Simulation summary

α-cristobalite SiO2(101) with 4.9 single silanols per nm², reaction O-Hf(C5H5)(NMe2)2* + H → O-Hf(C5H5)(NMe2)* + HNMe2 (ligand's removal by a hydrogen atom; following O-H* + HfCp(NMe2)3 → O-Hf(C5H5)(NMe2)2* + HNMe2; the grafted Hf is bonded to one O of the surface), 1.63 nm² cell by r²SCAN+rVV10 (remark: not checked against measurements) → transition state energy with respect to the isolated reactants -0.34 eV
low-density a-InGaZnO4 (ρ = 5.24 g/cm³), Zn atom (bonded to 5 O at 1.99 to 2.29 Å), non-defective cell, melt-quench realization 5 by HSE06 on r²SCAN geometries (remark: such values missed their lab check; a learned potential made the glass) → ⁶⁷Zn quadrupolar coupling constant C_Q 18.1 MHz
the reaction AlH3(N(CH3)3)* → AlH3* + N(CH3)3* on Mo(110) precovered with 10.7 F per nm², 1.12 nm² cell by harmonic transition-state theory on rev-vdW-DF2 (remark: this method missed its lab check on clean surfaces' barriers; the layer has a lower arrangement that the search missed; the barrier may be too high, as the path starts above the reactants' lowest state; the layer rearranges into a higher form than its reference, and a lower one may exist; only an estimate, as no saddle converged; may be too fast, as any rise to the separated fragments isn't counted) → log10 of the probability of reaction per impinging gas molecule at 300 °C, provided the layer does not block it 0.0
bare (0001) surface of α-Al2O3, reaction CCTBA → CO* + C11H10Co2O5* (dissociative adsorption), A = 1.37 nm² per surface cell by HSE06-D3(BJ)//r²SCAN+rVV10 (remark: r2SCAN+rVV10 missed its lab check on barriers; a lower path may exist; a more strongly bound state lies off this path; its electronic state is in doubt) → activation barrier relative to the adsorbed state 1.73 eV, overall energy barrier (largest rise from any state to a later one) 1.73 eV
dissociative electron ionisation of isolated Al(SiH3) (products: Al, SiH3⁺, 2 e⁻) by CCSD(T)//ωB97X-D3(BJ) (remark: not checked against measurements) → 0 K thermochemical limit for the reaction 10.52 eV
CH3CH(CH3)NH(a) → CH3CH(CH3)N(a) + H(a) on the Al-terminated (001) face of θ-CuAl2 by harmonic transition-state theory on r²SCAN+rVV10//rev-vdW-DF2 (remark: the same calculation in rev-vdW-DF2 missed its lab check on barriers) → log10 k_fwd (s⁻¹) at 200 °C 0.2, log10 k_fwd (s⁻¹) at 300 °C 2.5, log10 k_fwd (s⁻¹) at 400 °C 4.1, common logarithm of the rate constant of the back reaction in s⁻¹ per site, at 300 °C and unit coverages 0.9
wurtzite AlN co-doped with Mg (4.17% of cation sites) and Ta (2.08% of cation sites), σ = 0, Al45Mg2TaN48 SQS (one configuration), lowest path found for P reversal of 48 f.u., no constraint on the path by HSE06 on r²SCAN+rVV10 geometries (remark: not checked against measurements) → ΔE_sw (switching barrier) 85.5 meV per formula unit
the gas-phase dissociation ZrMeCl → ZrCl + CH3 by B2GP-PLYP-D3(BJ)//ωB97X-D3(BJ) (remark: not checked against measurements; a ground state's spin is unsure) → energy required to break the bond at T = 0 K 3.13 eV
a free-standing (010) film of 6 cation layers cut from monoclinic (P21/c) ZrO2, with 1 H2O taken up on each face per 27 Å² cell by r²SCAN+rVV10 (remark: not checked against measurements; sensitive to the arrangement of H; the k-mesh can miss a band edge) → E_vac − E_CBM(bulk) at the surface with the higher vacuum level 2.96 eV, E_ea relative to the bulk conduction-band edge (face with the lower vacuum energy) 2.69 eV
SnO2 (P42/mnm) at a substitutional Ce doping level of 5.7×10²⁰/cm³ (2.08% of Sn positions), neutral dopants on a regular lattice, r2SCAN cell of the dopant-free crystal, SOC off by LAK on r²SCAN geometries (remark: the same calculation in HSE06 missed its lab check) → theoretical E_g(doped) − E_g(undoped), taken between host-like band edges 0.125 eV
Cu4Zr3Si6 [I4/mmm], crystal structure from r2SCAN by HSE06 → average Fermi velocity 7.31 ×10⁵ m/s
a single W adatom on monolayer h-BN by transition-state theory on rev-vdW-DF2 (remark: the same calculation in r2SCAN+rVV10 missed its lab check on barriers; the prefactor is assumed, and may be tenfold off; only a scale, as the barrier is under 3 kT) → single-path hopping rate in the most favourable direction at 25 °C 4.6e+12 s⁻¹, single-path hopping rate in the most favourable direction at 100 °C 6.1e+12 s⁻¹, single-path hopping rate in the most favourable direction at 250 °C 9.1e+12 s⁻¹, single-path hopping rate in the most favourable direction at 400 °C 1.2e+13 s⁻¹
the gas-phase ion-pair formation e⁻ + SiF(NCO) → SiF⁺ + NCO⁻ + e⁻ by ωB97M-V//ωB97X-D3(BJ) (remark: not checked against measurements) → 0 K thermochemical limit for the reaction 8.65 eV
non-crystalline Ga-Zn oxide of metal composition Ga:Zn = 5:1, O atom (bonded to 3 Ga; 3.94 Å from the defect) at an O vacancy holding one H (charge +1; as H on metal; the missing O was bonded to 3 Ga; nearest metals Ga at 1.7 Å, Ga at 1.8 Å, Ga at 2.2 Å, Ga at 3.5 Å and Ga at 3.5 Å) by HSE06 on r²SCAN geometries (remark: such values missed their lab check; a learned potential made the glass) → C_Q(¹⁷O) 5.07 MHz
hydroxylated monoclinic HfO2(-111), with 2.3 terminal OH and 2.3 bridging OH per nm², reaction O-H* + AlMe2Cl → O-AlMeCl* + CH4 (first ligand exchange), in-plane supercell area of 1.31 nm² by HSE06-D3(BJ)//r²SCAN+rVV10 → theoretical gap between the highest occupied and lowest unoccupied levels of the unreacted thin slab (surface states included) 5.93 eV, highest occupied orbital energy E_HOMO of the unreacted slab (vacuum level at zero) -7.75 eV, slab LUMO energy relative to vacuum before the reaction step -1.82 eV, theoretical E_gap (thin slab, incl. surface states, TS) 4.91 eV, theoretical electronic gap of the thin slab model with its surface states following the reaction and release of any volatile product 5.87 eV, E_HOMO (slab, vs. vacuum, after reaction, any gas product removed) -7.83 eV
β-Si3N4(0001) with 6.0 NH2/nm² and 6.0 NH/nm², band of the antisymmetric N-H stretch of hydrogen-bonded NH2 bonded to two Si (one mode per cell) at the reacting site after the step N-MoCl4* + NH3 → N-MoCl3(NH2)* + HCl (earlier: MoCl5 binds at N-H and loses Cl as HCl; one surface proton had also moved), in-plane cell area of 1.5 nm² by rev-vdW-DF2 (remark: not checked against measurements; the product may have lower forms) → out-of-plane IR intensity per cell 2.9 km/mol
Si(111) surface with all other surface sites capped by H, reaction Cl* + H* → HCl(g) (recombinative desorption) at two neighbouring top atoms (Si-Cl and Si-H), A = 1.15 nm² per surface cell by RPBE//r²SCAN+rVV10 (remark: r2SCAN+rVV10 missed its lab check on barriers; the saddle may be that of another motion) → E_act 2.90 eV, E_b,rev referenced to the adsorbed products 0.02 eV, overall reaction barrier, maximum energy rise from any state to a subsequent state, including product desorption 2.90 eV
hydrogenated amorphous silicon carbide (a-SiC:H, 42 at.% H, Si40C44H60 cell), one N2 molecule, most stable site in a single supercell, center 2.46 Å from the nearest unperturbed host atom, shortest guest–host distance d(N–H) = 2.40 Å, static by r²SCAN+rVV10 (remark: the glass is a bond-switching model) → highest harmonic frequency of the guest (host atoms fixed) 2480 cm⁻¹, 2nd highest harmonic frequency of the guest (host atoms fixed) 150 cm⁻¹, 3rd highest harmonic frequency of the guest (host atoms fixed) 120 cm⁻¹, 4th highest harmonic frequency from the guest-only partial Hessian 100 cm⁻¹, 5th highest harmonic frequency from the guest-only partial Hessian 80 cm⁻¹, 6th highest harmonic frequency from the guest-only partial Hessian 50 cm⁻¹
e + CH3CF2CH3 → CH3 + CH3CF2+ + 2e (dissociative ionization, gas phase), parent molecule: 2,2-difluoropropane by ωB97M-V//ωB97X-D3(BJ) → 0 K thermochemical limit for the reaction 11.71 eV
a-InGaZnO (In:Ga:Zn = 3:1:2), 12 Ga atoms, non-defective cell, melt-quench realization 5 by HSE06 on r²SCAN geometries (remark: such values missed their lab check; a learned potential made the glass) → average absolute nuclear quadrupole coupling constant C_Q of ⁷¹Ga across all sites 18.4 MHz, ⁷¹Ga QCC C_Q (mean magnitude over the 10 atoms with oxygen coordination number 4) 16.8 MHz
gaseous Co(CO)2(NO)(CNMe), name: dicarbonyl(methyl isocyanide)(nitrosyl)cobalt by ωB97M-V//ωB97X-D3(BJ) (remark: not checked against measurements; spin-contaminated) → adiabatic ionization potential 6.70 eV, adiabatic electron affinity (AEA) 0.44 eV, anion vertical detachment energy 1.21 eV
amorphous In-Ga-Zn oxide (In:Ga:Zn = 2:1:1), O atom (bonded to 3 In and 1 Zn at 2.01 to 2.27 Å), defect-free, quenched sample 4 by r²SCAN with semicore states (remark: such values missed their lab check; a learned potential made the glass) → C_Q(¹⁷O) 1.21 MHz
bare W(110), ordered monolayer of the amine C8H19N (R-NH2 → RNH2*, R = octyl) by rev-vdW-DF2 (remark: this kind of calculation missed its lab check) → packing density with the lowest energy per molecule among 3.54, 4.04 and 4.72 3.54 molecules/nm²
clean Ru(0001) surface, P atom (bonded to 3 Ru of the surface) of reacted PCl3 (split into P (on Ru) and 3 × Cl (on Ru)), areal coverage of 0.99 per square nanometer by r²SCAN on r²SCAN+rVV10 geometries (remark: other products may be lower) → ground-state partial charge on P from Bader analysis -0.13 e, final-state Bader charge of P, including the core-hole charge -0.44 e, Bader electron gain ΔN of the adsorbate in response to core ionization (overestimates the transferred charge) 1.32
AlI2* → AlI* + I* on Cu(111) by rev-vdW-DF2 (remark: the saddle has no imaginary mode on a rigid slab) → Al–I distance in the transition state, breaking bond 3.19 Å, total net Bader charge of the adsorbed species in the TS geometry 0.49 e, ΔZPE‡ (forward) -0.01 eV
Co/Si-terminated CoSi(100) with one Si atom 3.0 Å below the surface replaced by Cu by rev-vdW-DF2 → Cu height above the topmost atoms of the clean surface -2.97 Å, off-center displacement of Cu 0.01 Å, Cu–Co nearest-neighbour distance 2.42 Å, Cu–Si nearest-neighbour distance 2.62 Å, QTAIM charge of Cu 0.00 e, maximum displacement of the host atoms 0.16 Å
polar o-phase (Pca21) Hf0.5Zr0.5O2 (101) film with 8 layers of metal ions and vacuum on both sides, polar axis c, Hf and Zr in alternate planes, at -3% biaxial strain, with 1 × (OH⁻ added on the positive face and H⁺ added on the negative face) per 35 Å² cell by HSE06 on r²SCAN+rVV10 geometries (remark: this method missed its lab check; sensitive to the arrangement of H; the k-mesh can miss a band edge) → ionization energy from the bulk VBM at the positive polar surface 7.09 eV, E_vac − E_VBM(bulk) at the negative polar surface 7.02 eV
the reaction cyclo[CH(O)CHCHCHCH]* → cyclo[CCHCH(O)CHCH]* + H* on Ir(211) by RPBE//rev-vdW-DF2 (remark: not checked against measurements) → reaction energy with each species adsorbed separately 0.50 eV
rutile SnO2, Al_Sn, ground-state structure at each charge state q by HSE06 (remark: not checked against measurements) → relaxation volume in charge state +1 with the Fermi level at the valence band maximum -5.1 Å3, relaxation volume of the defect with charge +1, electron chemical potential at the CBM 3.7 Å3
YF + O channel of gas-phase YOF dissociation by CCSD(T)//ωB97X-D3(BJ) (remark: not checked against measurements) → energy required to break the bond at T = 0 K 6.03 eV
gas-phase reaction SnCl3(OAc) → SnCl3 + OAc by PBE0-D3(BJ) → shortest Sn–O bond distance to the departing ligand in the reactant 2.097 Å, d_max(Sn-O) to the leaving ligand in the reactant 2.253 Å, Σ(Wiberg-Mayer bond orders) to the leaving ligand 0.74, sum of Bader atomic charges over the leaving ligand in the reactant -0.59 e, ΔE_elec for dissociation into unrelaxed fragments 353 kJ mol⁻¹
H2* dissociation to 2 H* on Rh(111) pre-covered with 13.9 H atoms/nm², in-plane cell area 1.01 nm² by RPBE//rev-vdW-DF2 (remark: not checked against measurements) → reaction energy with each species adsorbed separately -0.71 eV